Relaxed structures from a DFT study of the Pd vacancy on Si-terminated MnP-type PdSi(100)

They can include metastable forms and reference structures, such as a clean host or a free molecule. Learned potentials proposed many of the starting structures, and made any amorphous part.

A slab (Pd47Si42), relaxed in r2SCAN with the first 42 atoms held:
89
Lattice="10.3501 -6.1305 0 10.3501 6.1305 0 0 0 24" pbc="T T F"
Pd 7.763 -4.237 6.533
Pd 11.213 -4.237 6.533
Pd 6.038 -1.894 6.5
Pd 9.488 -1.894 6.5
Pd 12.938 -1.894 6.5
Pd 16.388 -1.894 6.5
Pd 4.313 1.894 6.533
Pd 7.763 1.894 6.533
Pd 11.213 1.894 6.533
Pd 14.663 1.894 6.533
Pd 9.488 4.237 6.5
Pd 12.938 4.237 6.5
Si 0.862 -0.443 7.499
Si 4.313 -0.443 7.499
Si 7.763 -0.443 7.499
Si 11.213 -0.443 7.499
Si 14.663 -0.443 7.499
Si 18.113 -0.443 7.499
Si 6.038 -3.508 8.326
Si 9.488 -3.508 8.326
Si 12.938 -3.508 8.326
Si 6.038 2.622 8.326
Si 9.488 2.622 8.326
Si 12.938 2.622 8.326
Pd 11.213 -4.959 9.325
Pd 2.587 -1.171 9.292
Pd 6.038 -1.171 9.292
Pd 9.488 -1.171 9.292
Pd 12.938 -1.171 9.292
Pd 16.388 -1.171 9.292
Pd 4.313 1.171 9.325
Pd 7.763 1.171 9.325
Pd 11.213 1.171 9.325
Pd 14.663 1.171 9.325
Pd 18.113 1.171 9.325
Pd 9.488 4.959 9.292
Si 7.763 -2.622 10.29
Si 11.213 -2.622 10.29
Si 14.663 -2.622 10.29
Si 7.763 3.508 10.29
Si 11.213 3.508 10.29
Si 14.663 3.508 10.29
Si 12.904 0.44 11.127
Si 16.37 0.435 11.139
Si 19.857 0.415 11.14
Si 2.625 0.414 11.177
Si 6.047 0.44 11.167
Si 9.469 0.414 11.188
Pd 6.028 -1.901 12.028
Pd 12.868 -1.917 12.003
Pd 9.547 4.195 12.043
Pd 7.762 -4.255 12.085
Pd 11.198 -4.275 12.095
Pd 9.48 -1.944 12.104
Pd 16.383 -1.861 12.131
Pd 4.336 1.923 12.111
Pd 7.757 1.924 12.093
Pd 11.218 1.861 12.107
Pd 14.632 1.879 12.101
Pd 12.957 4.216 12.109
Si 14.529 -0.45 13.046
Si 18.213 -0.459 13.028
Si 7.757 -0.411 13.148
Si 0.945 -0.455 13.17
Si 11.138 -0.469 13.188
Si 4.352 -0.396 13.174
Si 6.05 -3.474 13.876
Si 12.993 -3.444 13.86
Si 9.464 -3.67 14.04
Si 9.378 2.675 13.993
Si 13.022 2.483 14.078
Si 6.027 2.752 14.173
Si 16.376 -0.998 14.678
Pd 9.612 5.004 14.738
Pd 12.855 -1.189 14.769
Pd 17.929 1.093 14.838
Pd 7.725 1.252 14.833
Pd 11.378 -4.885 14.888
Pd 2.721 -1.259 14.885
Pd 9.343 -1.28 14.902
Pd 6.082 -1.224 14.864
Pd 14.889 1.098 14.858
Pd 4.272 1.298 14.901
Pd 11.094 1.264 14.865
Si 11.25 3.529 15.668
Si 11.118 -2.54 15.837
Si 14.781 3.38 15.833
Si 7.65 -2.798 15.853
Si 13.12 -3.575 16.35

A slab (Pd47Si42), relaxed in r2SCAN with the first 42 atoms held:
89
Lattice="10.3501 -6.1305 0 10.3501 6.1305 0 0 0 24" pbc="T T F"
Pd 7.763 -4.237 6.533
Pd 11.213 -4.237 6.533
Pd 6.038 -1.894 6.5
Pd 9.488 -1.894 6.5
Pd 12.938 -1.894 6.5
Pd 16.388 -1.894 6.5
Pd 4.313 1.894 6.533
Pd 7.763 1.894 6.533
Pd 11.213 1.894 6.533
Pd 14.663 1.894 6.533
Pd 9.488 4.237 6.5
Pd 12.938 4.237 6.5
Si 0.862 -0.443 7.499
Si 4.313 -0.443 7.499
Si 7.763 -0.443 7.499
Si 11.213 -0.443 7.499
Si 14.663 -0.443 7.499
Si 18.113 -0.443 7.499
Si 6.038 -3.508 8.326
Si 9.488 -3.508 8.326
Si 12.938 -3.508 8.326
Si 6.038 2.622 8.326
Si 9.488 2.622 8.326
Si 12.938 2.622 8.326
Pd 11.213 -4.959 9.325
Pd 2.587 -1.171 9.292
Pd 6.038 -1.171 9.292
Pd 9.488 -1.171 9.292
Pd 12.938 -1.171 9.292
Pd 16.388 -1.171 9.292
Pd 4.313 1.171 9.325
Pd 7.763 1.171 9.325
Pd 11.213 1.171 9.325
Pd 14.663 1.171 9.325
Pd 18.113 1.171 9.325
Pd 9.488 4.959 9.292
Si 7.763 -2.622 10.29
Si 11.213 -2.622 10.29
Si 14.663 -2.622 10.29
Si 7.763 3.508 10.29
Si 11.213 3.508 10.29
Si 14.663 3.508 10.29
Si 2.55 0.435 11.132
Si 6.071 0.44 11.136
Si 9.473 0.417 11.178
Si 12.963 0.415 11.161
Si 16.372 0.419 11.169
Si 19.836 0.428 11.168
Pd 6.095 -1.909 12.049
Pd 9.437 -1.928 12.039
Pd 9.54 4.196 12.046
Pd 7.737 -4.224 12.08
Pd 11.217 -4.244 12.12
Pd 12.953 -1.92 12.1
Pd 16.362 -1.909 12.102
Pd 4.303 1.857 12.099
Pd 7.757 1.888 12.113
Pd 11.228 1.875 12.083
Pd 14.661 1.896 12.113
Pd 12.879 4.218 12.066
Si 4.303 -0.474 12.905
Si 14.657 -0.468 13.136
Si 11.178 -0.404 13.07
Si 18.181 -0.395 13.067
Si 0.848 -0.452 13.177
Si 7.763 -0.509 13.267
Si 6.106 -3.405 14.047
Si 9.378 -3.414 13.999
Si 9.508 2.628 13.969
Si 13.026 2.64 14.008
Si 12.867 -3.511 14.08
Si 6.107 2.654 14.054
Pd 5.742 -1.036 14.742
Si 4.332 1.209 14.656
Pd 2.768 -1.099 14.83
Pd 9.664 -1.108 14.767
Pd 18.115 1.251 14.808
Pd 11.035 -4.913 14.873
Pd 12.693 -1.185 14.857
Pd 16.712 -1.202 14.888
Pd 7.86 1.214 14.884
Pd 14.731 1.162 14.888
Pd 11.255 1.345 14.866
Pd 9.425 4.938 14.854
Si 11.301 3.654 15.692
Si 11.123 -2.714 15.82
Si 14.711 3.41 15.827
Si 7.88 3.384 15.905
Si 14.701 -1.004 15.956

A slab (Pd47Si42), relaxed in r2SCAN with the first 42 atoms held:
89
Lattice="10.3501 -6.1305 0 10.3501 6.1305 0 0 0 24" pbc="T T F"
Pd 7.763 -4.237 6.533
Pd 11.213 -4.237 6.533
Pd 6.038 -1.894 6.5
Pd 9.488 -1.894 6.5
Pd 12.938 -1.894 6.5
Pd 16.388 -1.894 6.5
Pd 4.313 1.894 6.533
Pd 7.763 1.894 6.533
Pd 11.213 1.894 6.533
Pd 14.663 1.894 6.533
Pd 9.488 4.237 6.5
Pd 12.938 4.237 6.5
Si 0.862 -0.443 7.499
Si 4.313 -0.443 7.499
Si 7.763 -0.443 7.499
Si 11.213 -0.443 7.499
Si 14.663 -0.443 7.499
Si 18.113 -0.443 7.499
Si 6.038 -3.508 8.326
Si 9.488 -3.508 8.326
Si 12.938 -3.508 8.326
Si 6.038 2.622 8.326
Si 9.488 2.622 8.326
Si 12.938 2.622 8.326
Pd 11.213 -4.959 9.325
Pd 2.587 -1.171 9.292
Pd 6.038 -1.171 9.292
Pd 9.488 -1.171 9.292
Pd 12.938 -1.171 9.292
Pd 16.388 -1.171 9.292
Pd 4.313 1.171 9.325
Pd 7.763 1.171 9.325
Pd 11.213 1.171 9.325
Pd 14.663 1.171 9.325
Pd 18.113 1.171 9.325
Pd 9.488 4.959 9.292
Si 7.763 -2.622 10.29
Si 11.213 -2.622 10.29
Si 14.663 -2.622 10.29
Si 7.763 3.508 10.29
Si 11.213 3.508 10.29
Si 14.663 3.508 10.29
Si 9.461 0.417 11.147
Si 12.941 0.441 11.136
Si 16.432 0.42 11.14
Si 2.581 0.443 11.162
Si 6.008 0.414 11.174
Si 19.849 0.399 11.193
Pd 12.945 4.226 12.016
Pd 7.762 -4.273 12.109
Pd 11.204 -4.202 12.074
Pd 6.029 -1.925 12.098
Pd 9.416 -1.931 12.051
Pd 12.926 -1.863 12.144
Pd 16.482 -1.933 12.066
Pd 7.77 1.844 12.1
Pd 4.302 1.924 12.085
Pd 11.2 1.866 12.103
Pd 14.693 1.893 12.084
Pd 9.477 4.18 12.107
Si 14.778 -0.422 12.978
Si 11.11 -0.483 13.078
Si 0.87 -0.412 13.12
Si 18.181 -0.477 13.22
Si 4.283 -0.399 13.154
Si 7.665 -0.446 13.173
Si 12.92 2.679 13.873
Si 12.881 -3.464 14.013
Si 9.57 -3.44 14.003
Si 16.333 2.526 14.047
Si 5.92 2.651 13.999
Si 9.591 2.465 14.078
Pd 11.202 -4.893 14.819
Pd 16.325 -1.171 14.844
Pd 9.334 -1.114 14.754
Si 13.107 -0.969 14.759
Pd 14.479 1.166 14.825
Pd 2.549 -1.209 14.855
Pd 5.907 -1.206 14.886
Pd 11.467 1.053 14.866
Pd 4.22 1.291 14.908
Pd 7.653 1.303 14.872
Pd 18.214 1.258 14.87
Pd 9.659 4.857 14.897
Si 7.695 -2.597 15.694
Si 7.787 3.597 15.664
Si 14.562 3.418 15.818
Si 14.534 -2.605 15.916
Si 11.336 3.338 15.866

A slab (Pd47Si42), relaxed in r2SCAN with the first 42 atoms held:
89
Lattice="10.3501 -6.1305 0 10.3501 6.1305 0 0 0 24" pbc="T T F"
Pd 7.763 -4.237 6.533
Pd 11.213 -4.237 6.533
Pd 6.038 -1.894 6.5
Pd 9.488 -1.894 6.5
Pd 12.938 -1.894 6.5
Pd 16.388 -1.894 6.5
Pd 4.313 1.894 6.533
Pd 7.763 1.894 6.533
Pd 11.213 1.894 6.533
Pd 14.663 1.894 6.533
Pd 9.488 4.237 6.5
Pd 12.938 4.237 6.5
Si 0.862 -0.443 7.499
Si 4.313 -0.443 7.499
Si 7.763 -0.443 7.499
Si 11.213 -0.443 7.499
Si 14.663 -0.443 7.499
Si 18.113 -0.443 7.499
Si 6.038 -3.508 8.326
Si 9.488 -3.508 8.326
Si 12.938 -3.508 8.326
Si 6.038 2.622 8.326
Si 9.488 2.622 8.326
Si 12.938 2.622 8.326
Pd 11.213 -4.959 9.325
Pd 2.587 -1.171 9.292
Pd 6.038 -1.171 9.292
Pd 9.488 -1.171 9.292
Pd 12.938 -1.171 9.292
Pd 16.388 -1.171 9.292
Pd 4.313 1.171 9.325
Pd 7.763 1.171 9.325
Pd 11.213 1.171 9.325
Pd 14.663 1.171 9.325
Pd 18.113 1.171 9.325
Pd 9.488 4.959 9.292
Si 7.763 -2.622 10.29
Si 11.213 -2.622 10.29
Si 14.663 -2.622 10.29
Si 7.763 3.508 10.29
Si 11.213 3.508 10.29
Si 14.663 3.508 10.29
Si 2.574 0.41 11.164
Si 6.038 0.42 11.163
Si 9.501 0.411 11.164
Si 12.972 0.423 11.171
Si 16.387 0.379 11.2
Si 19.803 0.424 11.171
Pd 12.921 -1.907 12.003
Pd 9.504 4.224 12.003
Pd 7.728 -4.253 12.08
Pd 11.192 -4.244 12.084
Pd 6.038 -1.894 12.082
Pd 9.483 -1.906 12.101
Pd 4.304 1.893 12.085
Pd 7.771 1.893 12.085
Pd 11.233 1.887 12.083
Pd 14.696 1.878 12.08
Pd 12.942 4.225 12.101
Pd 16.387 -1.923 12.21
Si 14.661 -0.512 13.223
Si 18.113 -0.511 13.223
Si 0.844 -0.419 13.168
Si 4.313 -0.426 13.166
Si 7.761 -0.426 13.166
Si 11.231 -0.419 13.167
Si 12.976 -3.428 13.869
Si 6.037 2.458 13.911
Si 9.448 2.703 13.869
Si 6.037 -3.561 13.952
Si 9.552 -3.547 13.988
Si 12.873 2.584 13.987
Pd 12.87 -1.16 14.803
Pd 14.608 1.27 14.845
Pd 18.167 1.27 14.845
Pd 9.554 4.97 14.803
Pd 11.334 -4.843 14.902
Pd 2.594 -1.203 14.886
Pd 6.037 -1.193 14.874
Pd 9.482 -1.202 14.886
Pd 4.25 1.262 14.886
Pd 7.824 1.262 14.886
Pd 11.091 1.288 14.902
Si 7.739 -2.635 15.761
Si 14.686 3.494 15.761
Si 11.167 -2.536 15.882
Si 11.258 3.595 15.88
Si 13.21 -3.495 16.334
Si 9.215 2.635 16.333

A slab (Pd47Si42), relaxed in r2SCAN with the first 42 atoms held:
89
Lattice="10.3501 -6.1305 0 10.3501 6.1305 0 0 0 24" pbc="T T F"
Pd 7.763 -4.237 6.533
Pd 11.213 -4.237 6.533
Pd 6.038 -1.894 6.5
Pd 9.488 -1.894 6.5
Pd 12.938 -1.894 6.5
Pd 16.388 -1.894 6.5
Pd 4.313 1.894 6.533
Pd 7.763 1.894 6.533
Pd 11.213 1.894 6.533
Pd 14.663 1.894 6.533
Pd 9.488 4.237 6.5
Pd 12.938 4.237 6.5
Si 0.862 -0.443 7.499
Si 4.313 -0.443 7.499
Si 7.763 -0.443 7.499
Si 11.213 -0.443 7.499
Si 14.663 -0.443 7.499
Si 18.113 -0.443 7.499
Si 6.038 -3.508 8.326
Si 9.488 -3.508 8.326
Si 12.938 -3.508 8.326
Si 6.038 2.622 8.326
Si 9.488 2.622 8.326
Si 12.938 2.622 8.326
Pd 11.213 -4.959 9.325
Pd 2.587 -1.171 9.292
Pd 6.038 -1.171 9.292
Pd 9.488 -1.171 9.292
Pd 12.938 -1.171 9.292
Pd 16.388 -1.171 9.292
Pd 4.313 1.171 9.325
Pd 7.763 1.171 9.325
Pd 11.213 1.171 9.325
Pd 14.663 1.171 9.325
Pd 18.113 1.171 9.325
Pd 9.488 4.959 9.292
Si 7.763 -2.622 10.29
Si 11.213 -2.622 10.29
Si 14.663 -2.622 10.29
Si 7.763 3.508 10.29
Si 11.213 3.508 10.29
Si 14.663 3.508 10.29
Si 5.985 0.426 11.141
Si 9.468 0.443 11.135
Si 12.973 0.425 11.133
Si 2.584 0.41 11.195
Si 16.398 0.409 11.178
Si 19.855 0.444 11.158
Pd 9.527 4.211 11.997
Pd 7.747 -4.218 12.086
Pd 11.221 -4.209 12.08
Pd 5.958 -1.939 12.057
Pd 9.452 -1.876 12.129
Pd 12.999 -1.938 12.051
Pd 16.385 -1.909 12.128
Pd 14.655 1.842 12.126
Pd 4.311 1.884 12.111
Pd 7.722 1.902 12.09
Pd 11.235 1.857 12.1
Pd 12.928 4.192 12.101
Si 11.256 -0.469 12.988
Si 7.627 -0.423 13.001
Si 18.216 -0.383 13.077
Si 4.247 -0.47 13.195
Si 14.698 -0.5 13.171
Si 0.863 -0.412 13.164
Si 9.444 2.651 13.856
Si 6.137 -3.523 13.997
Si 9.612 -3.462 14.017
Si 13.001 -3.447 14.044
Si 12.834 2.452 14.069
Si 6.046 2.597 14.099
Si 9.381 -0.986 14.744
Pd 11.322 -4.878 14.828
Pd 6.059 -1.234 14.843
Pd 12.828 -1.161 14.761
Pd 7.882 1.124 14.832
Pd 10.935 1.055 14.839
Pd 4.267 1.163 14.847
Pd 9.478 4.924 14.823
Pd 2.459 -1.312 14.9
Pd 16.834 -1.222 14.923
Pd 14.748 1.184 14.893
Pd 18.258 1.312 14.891
Si 14.641 3.493 15.69
Si 11.052 3.335 15.808
Si 7.91 -2.597 15.883
Si 14.802 -1.03 15.948
Si 7.978 3.313 15.931

A slab (Pd47Si42), relaxed in r2SCAN with the first 42 atoms held:
89
Lattice="10.3501 -6.1305 0 10.3501 6.1305 0 0 0 24" pbc="T T F"
Pd 7.763 -4.237 6.533
Pd 11.213 -4.237 6.533
Pd 6.038 -1.894 6.5
Pd 9.488 -1.894 6.5
Pd 12.938 -1.894 6.5
Pd 16.388 -1.894 6.5
Pd 4.313 1.894 6.533
Pd 7.763 1.894 6.533
Pd 11.213 1.894 6.533
Pd 14.663 1.894 6.533
Pd 9.488 4.237 6.5
Pd 12.938 4.237 6.5
Si 0.862 -0.443 7.499
Si 4.313 -0.443 7.499
Si 7.763 -0.443 7.499
Si 11.213 -0.443 7.499
Si 14.663 -0.443 7.499
Si 18.113 -0.443 7.499
Si 6.038 -3.508 8.326
Si 9.488 -3.508 8.326
Si 12.938 -3.508 8.326
Si 6.038 2.622 8.326
Si 9.488 2.622 8.326
Si 12.938 2.622 8.326
Pd 11.213 -4.959 9.325
Pd 2.587 -1.171 9.292
Pd 6.038 -1.171 9.292
Pd 9.488 -1.171 9.292
Pd 12.938 -1.171 9.292
Pd 16.388 -1.171 9.292
Pd 4.313 1.171 9.325
Pd 7.763 1.171 9.325
Pd 11.213 1.171 9.325
Pd 14.663 1.171 9.325
Pd 18.113 1.171 9.325
Pd 9.488 4.959 9.292
Si 7.763 -2.622 10.29
Si 11.213 -2.622 10.29
Si 14.663 -2.622 10.29
Si 7.763 3.508 10.29
Si 11.213 3.508 10.29
Si 14.663 3.508 10.29
Si 2.61 0.42 11.173
Si 6.035 0.412 11.173
Si 9.476 0.434 11.155
Si 12.934 0.399 11.174
Si 16.37 0.418 11.163
Si 19.862 0.421 11.174
Pd 9.459 -1.879 12.011
Pd 7.728 -4.235 12.073
Pd 11.257 -4.228 12.076
Pd 5.987 -1.934 12.079
Pd 13.001 -1.925 12.113
Pd 16.383 -1.903 12.098
Pd 4.332 1.894 12.094
Pd 7.757 1.899 12.101
Pd 11.223 1.86 12.098
Pd 14.635 1.868 12.105
Pd 9.54 4.205 12.06
Pd 12.91 4.223 12.088
Si 7.749 -0.468 13.098
Si 11.169 -0.487 13.081
Si 18.191 -0.394 13.076
Si 4.312 -0.464 13.173
Si 14.673 -0.472 13.166
Si 0.837 -0.389 13.214
Si 9.514 -3.461 13.824
Si 6.085 -3.547 13.991
Si 13.035 -3.537 14.022
Si 9.44 2.582 13.968
Si 12.932 2.617 13.988
Si 5.985 2.696 14.043
Pd 4.382 1.155 14.846
Pd 7.662 1.214 14.846
Pd 11.211 1.25 14.848
Pd 11.214 -4.766 14.892
Pd 6.227 -1.261 14.875
Pd 12.509 -1.311 14.908
Pd 2.548 -1.191 14.883
Pd 16.708 -1.153 14.9
Pd 14.669 1.22 14.887
Pd 18.216 1.33 14.874
Pd 9.397 4.927 14.863
Si 4.358 -2.579 15.724
Si 8.199 -2.445 15.68
Si 10.536 -2.433 15.766
Si 11.135 3.511 15.751
Si 14.614 -1.012 15.875
Si 7.836 3.375 15.909

A slab (Pd47Si42), relaxed in r2SCAN with the first 42 atoms held:
89
Lattice="10.3501 -6.1305 0 10.3501 6.1305 0 0 0 24" pbc="T T F"
Pd 7.763 -4.237 6.533
Pd 11.213 -4.237 6.533
Pd 6.038 -1.894 6.5
Pd 9.488 -1.894 6.5
Pd 12.938 -1.894 6.5
Pd 16.388 -1.894 6.5
Pd 4.313 1.894 6.533
Pd 7.763 1.894 6.533
Pd 11.213 1.894 6.533
Pd 14.663 1.894 6.533
Pd 9.488 4.237 6.5
Pd 12.938 4.237 6.5
Si 0.862 -0.443 7.499
Si 4.313 -0.443 7.499
Si 7.763 -0.443 7.499
Si 11.213 -0.443 7.499
Si 14.663 -0.443 7.499
Si 18.113 -0.443 7.499
Si 6.038 -3.508 8.326
Si 9.488 -3.508 8.326
Si 12.938 -3.508 8.326
Si 6.038 2.622 8.326
Si 9.488 2.622 8.326
Si 12.938 2.622 8.326
Pd 11.213 -4.959 9.325
Pd 2.587 -1.171 9.292
Pd 6.038 -1.171 9.292
Pd 9.488 -1.171 9.292
Pd 12.938 -1.171 9.292
Pd 16.388 -1.171 9.292
Pd 4.313 1.171 9.325
Pd 7.763 1.171 9.325
Pd 11.213 1.171 9.325
Pd 14.663 1.171 9.325
Pd 18.113 1.171 9.325
Pd 9.488 4.959 9.292
Si 7.763 -2.622 10.29
Si 11.213 -2.622 10.29
Si 14.663 -2.622 10.29
Si 7.763 3.508 10.29
Si 11.213 3.508 10.29
Si 14.663 3.508 10.29
Si 2.588 0.432 11.173
Si 6.037 0.432 11.173
Si 9.479 0.411 11.169
Si 12.948 0.404 11.163
Si 16.378 0.404 11.163
Si 19.847 0.411 11.169
Pd 7.746 -4.251 12.072
Pd 11.185 -4.26 12.074
Pd 6.06 -1.914 12.055
Pd 9.454 -1.929 12.081
Pd 12.965 -1.928 12.111
Pd 16.361 -1.928 12.111
Pd 4.313 1.895 12.096
Pd 7.791 1.871 12.074
Pd 11.23 1.88 12.072
Pd 14.663 1.882 12.09
Pd 9.521 4.202 12.081
Pd 12.915 4.217 12.055
Si 11.192 -0.405 13.047
Si 18.134 -0.405 13.047
Si 14.663 -0.473 13.146
Si 4.313 -0.338 13.118
Si 0.874 -0.461 13.203
Si 7.752 -0.461 13.203
Si 9.601 -3.553 13.982
Si 6.014 -3.51 13.954
Si 9.374 2.578 13.982
Si 12.961 2.621 13.954
Si 13.404 -3.45 14.218
Si 5.572 2.681 14.218
Pd 11.463 -4.848 14.816
Pd 2.728 -1.186 14.817
Pd 5.897 -1.186 14.817
Pd 9.64 -1.161 14.832
Pd 7.513 1.283 14.816
Pd 11.183 1.356 14.844
Pd 18.142 1.356 14.844
Pd 9.336 4.97 14.832
Pd 12.701 -1.086 14.865
Pd 16.625 -1.085 14.865
Pd 14.662 1.184 14.875
Si 7.787 -2.463 15.632
Si 11.188 3.668 15.632
Si 11.275 -2.705 15.779
Si 7.7 3.425 15.779
Si 14.663 3.42 15.811
Si 14.663 -0.925 16.084

A slab (Pd47Si42), relaxed in r2SCAN with the first 42 atoms held:
89
Lattice="10.3501 -6.1305 0 10.3501 6.1305 0 0 0 24" pbc="T T F"
Pd 7.763 -4.237 6.533
Pd 11.213 -4.237 6.533
Pd 6.038 -1.894 6.5
Pd 9.488 -1.894 6.5
Pd 12.938 -1.894 6.5
Pd 16.388 -1.894 6.5
Pd 4.313 1.894 6.533
Pd 7.763 1.894 6.533
Pd 11.213 1.894 6.533
Pd 14.663 1.894 6.533
Pd 9.488 4.237 6.5
Pd 12.938 4.237 6.5
Si 0.862 -0.443 7.499
Si 4.313 -0.443 7.499
Si 7.763 -0.443 7.499
Si 11.213 -0.443 7.499
Si 14.663 -0.443 7.499
Si 18.113 -0.443 7.499
Si 6.038 -3.508 8.326
Si 9.488 -3.508 8.326
Si 12.938 -3.508 8.326
Si 6.038 2.622 8.326
Si 9.488 2.622 8.326
Si 12.938 2.622 8.326
Pd 11.213 -4.959 9.325
Pd 2.587 -1.171 9.292
Pd 6.038 -1.171 9.292
Pd 9.488 -1.171 9.292
Pd 12.938 -1.171 9.292
Pd 16.388 -1.171 9.292
Pd 4.313 1.171 9.325
Pd 7.763 1.171 9.325
Pd 11.213 1.171 9.325
Pd 14.663 1.171 9.325
Pd 18.113 1.171 9.325
Pd 9.488 4.959 9.292
Si 7.763 -2.622 10.29
Si 11.213 -2.622 10.29
Si 14.663 -2.622 10.29
Si 7.763 3.508 10.29
Si 11.213 3.508 10.29
Si 14.663 3.508 10.29
Si 2.587 0.432 11.173
Si 6.029 0.411 11.169
Si 9.497 0.404 11.164
Si 12.928 0.404 11.163
Si 16.397 0.411 11.169
Si 19.838 0.432 11.173
Pd 7.734 -4.26 12.073
Pd 11.213 -4.236 12.096
Pd 6.005 -1.929 12.081
Pd 9.514 -1.928 12.111
Pd 12.911 -1.928 12.111
Pd 16.421 -1.929 12.081
Pd 4.341 1.871 12.073
Pd 7.779 1.88 12.072
Pd 11.213 1.882 12.091
Pd 14.646 1.88 12.072
Pd 9.464 4.217 12.055
Pd 12.961 4.217 12.055
Si 7.742 -0.404 13.047
Si 14.684 -0.404 13.047
Si 11.213 -0.473 13.145
Si 0.862 -0.338 13.118
Si 4.302 -0.462 13.203
Si 18.123 -0.461 13.204
Si 6.152 -3.553 13.982
Si 5.924 2.577 13.982
Si 9.511 2.62 13.954
Si 12.915 2.62 13.954
Si 9.955 -3.451 14.218
Si 12.472 -3.45 14.217
Pd 2.446 -1.186 14.816
Pd 6.189 -1.161 14.832
Pd 16.236 -1.161 14.832
Pd 4.063 1.282 14.816
Pd 18.363 1.283 14.816
Pd 7.733 1.356 14.844
Pd 14.693 1.356 14.844
Pd 9.628 4.944 14.816
Pd 9.25 -1.087 14.865
Pd 13.175 -1.086 14.865
Pd 11.213 1.184 14.875
Si 4.337 -2.462 15.631
Si 7.738 3.668 15.632
Si 7.823 -2.705 15.78
Si 14.601 -2.706 15.779
Si 11.212 3.42 15.81
Si 11.212 -0.926 16.082

A slab (Pd47Si42), relaxed in r2SCAN with the first 42 atoms held:
89
Lattice="10.3501 -6.1305 0 10.3501 6.1305 0 0 0 24" pbc="T T F"
Pd 7.763 -4.237 6.533
Pd 11.213 -4.237 6.533
Pd 6.038 -1.894 6.5
Pd 9.488 -1.894 6.5
Pd 12.938 -1.894 6.5
Pd 16.388 -1.894 6.5
Pd 4.313 1.894 6.533
Pd 7.763 1.894 6.533
Pd 11.213 1.894 6.533
Pd 14.663 1.894 6.533
Pd 9.488 4.237 6.5
Pd 12.938 4.237 6.5
Si 0.862 -0.443 7.499
Si 4.313 -0.443 7.499
Si 7.763 -0.443 7.499
Si 11.213 -0.443 7.499
Si 14.663 -0.443 7.499
Si 18.113 -0.443 7.499
Si 6.038 -3.508 8.326
Si 9.488 -3.508 8.326
Si 12.938 -3.508 8.326
Si 6.038 2.622 8.326
Si 9.488 2.622 8.326
Si 12.938 2.622 8.326
Pd 11.213 -4.959 9.325
Pd 2.587 -1.171 9.292
Pd 6.038 -1.171 9.292
Pd 9.488 -1.171 9.292
Pd 12.938 -1.171 9.292
Pd 16.388 -1.171 9.292
Pd 4.313 1.171 9.325
Pd 7.763 1.171 9.325
Pd 11.213 1.171 9.325
Pd 14.663 1.171 9.325
Pd 18.113 1.171 9.325
Pd 9.488 4.959 9.292
Si 7.763 -2.622 10.29
Si 11.213 -2.622 10.29
Si 14.663 -2.622 10.29
Si 7.763 3.508 10.29
Si 11.213 3.508 10.29
Si 14.663 3.508 10.29
Si 2.601 0.422 11.159
Si 6.031 0.409 11.175
Si 9.453 0.403 11.173
Si 12.934 0.42 11.153
Si 16.377 0.423 11.159
Si 19.877 0.422 11.159
Pd 9.518 4.199 12.049
Pd 7.765 -4.268 12.112
Pd 11.276 -4.244 12.081
Pd 6.088 -1.943 12.098
Pd 9.424 -1.948 12.09
Pd 12.949 -1.907 12.091
Pd 16.382 -1.902 12.084
Pd 4.313 1.914 12.083
Pd 7.741 1.888 12.104
Pd 11.207 1.876 12.076
Pd 14.625 1.878 12.078
Pd 12.912 4.213 12.069
Si 11.156 -0.414 13.026
Si 14.672 -0.467 13.126
Si 4.321 -0.421 13.07
Si 18.195 -0.352 13.088
Si 0.855 -0.463 13.167
Si 7.753 -0.46 13.206
Si 12.954 -3.496 14.024
Si 9.421 2.59 13.972
Si 12.975 2.585 13.955
Si 6.355 -3.626 14.079
Si 9.191 -3.633 14.064
Si 5.959 2.707 14.055
Pd 11.116 -4.876 14.821
Pd 2.671 -1.195 14.842
Pd 12.652 -1.159 14.848
Pd 9.665 -1.1 14.838
Pd 16.708 -1.114 14.842
Pd 4.303 1.219 14.8
Pd 14.784 1.214 14.833
Pd 11.195 1.325 14.849
Pd 9.389 4.934 14.818
Pd 5.857 -1.165 14.864
Pd 7.666 1.231 14.882
Si 7.783 -2.288 15.644
Si 11.205 3.601 15.683
Si 11.139 -2.729 15.793
Si 14.645 3.418 15.763
Si 14.68 -0.957 15.918
Si 7.81 3.423 15.865
